Simulation summary

monoclinic HfSeTe in C2 was studied in TASK, where its calculated smallest valence-to-conduction band gap at the same k-point equals 0.392 eV. Within PET-OMat-S (machine-learned potential), monoclinic Co3FeSi2 in Cm (ordered Cm structure with 38% unlike-atom pairs) is found to have a Debye temperature from elastic constants of 427.0 K. orthorhombic IrMnRhV in Pmmm (+4.5% (001) biaxial strain, out-of-plane dimension fixed) was studied in optB88-vdW (remark: doubtful), where its total magnetic moment per atom equals 0.43 μB per atom. trigonal BiO3Y in P-3m1 was studied in HSE06+BSE, where its n(589 nm) with excitonic effects equals 2.552.